DFT results

formula  system  method  remark  result
Ta at the (21-31) twin boundary in hcp Ru  one solute atom per 0.93 nm²  r2SCAN meta-GGA  not checked against measurements; the host has moments that may be an artifact  FS segregation energy with the solute staying at the site exposed by cleavage, substitutional site in bulk Ru as zero (negative = bound) -0.37 eV
SiMe3Cl adsorbed on GaN(0001), with OH on three in four of the top Ga atoms and H2O on the rest  coverage 0.95 per nm², intact  r2SCAN+rVV10  not checked against measurements; the slab has an unscreened polarization field; the surface is metastable, as it has a lower form; at best metastable, as a reacted form is lower in r2SCAN+rVV10  binding energy to the surface (negative if bound) -0.45 eV
two-atom system of uncharged Sr and Mo in free space  lowest electronic state found, head-on collision, vs. center-of-mass energy  scalar-relativistic r2SCAN  not checked against measurements  distance of closest approach r_0 at E = 1000 eV 0.651 Å; distance of closest approach r_0 at E = 3000 eV 0.4656 Å
wurtzite AlN with La on 33.3% of the cation sites  (0001) film at -2% biaxial strain, one quasi-random Al32La16N48 cell  r2SCAN+rVV10  this method missed its lab check  ion-clamped dielectric constant perpendicular to c 6.05; ε_∞ parallel to c 6.09
α-quartz SiO2(0001) slab at a geminal hydroxyl coverage of 9.7 OH/nm²  etch step (*O)2Si(OH)2 + H2O(g) + NH3(g) → (*O)Si(OH)3 + *OH + NH3(g) (H2O breaking the Si-O back bond, with NH3 as the proton's relay), A_cell = 1.44 nm²  transition-state theory on HSE06-D3(BJ)//r2SCAN+rVV10  r2SCAN+rVV10 missed its lab check on barriers; the products lie above the transition state  log10 of the forward rate constant (s⁻¹) at 25 °C, starting from the adsorbed reactant -12.9; log10 of the forward rate constant (s⁻¹) at 250 °C, starting from the adsorbed reactant -2.5; log10 of the forward rate constant (s⁻¹) at 600 °C, starting from the adsorbed reactant 3.0
amorphous indium-gallium oxide (3:1 In:Ga)  O atom (bonded to 3 In and 1 Ga at 1.92 to 2.34 Å), defect-free quenched configuration #4  r2SCAN with semicore states  such values missed their lab check; a learned potential made the glass  ¹⁷O quadrupole coupling C_Q (eQV_zz/h) 2.86 MHz
non-crystalline InGaZnO4 formed by cooling at 3 kelvin per picosecond  Zn atom (bonded to 4 O at 1.99 to 2.14 Å), defect-free quenched configuration #2  LAK on r2SCAN geometries  such values missed their lab check; a learned potential made the glass  ⁶⁷Zn quadrupolar coupling constant C_Q -7.0 MHz
polar orthorhombic ZrO2 (space group Pca2_1) with 12.5% of the cations replaced by La and 6.25% of the anions replaced by F  zero pressure, single Zr28La4O60F4 SQS realization, uniform (no nucleation or domain walls) switching via Pbcm with through-plane O displacement past the cations  DFT (PBEsol)  the same calculation in r2SCAN+rVV10 missed its lab check; real films switch at far lower fields  ideal coercive field from the steepest point of the switching energy profile, forward 14.5 MV/cm; homogeneous-switching coercive field from the path's steepest slope, backward 13.0 MV/cm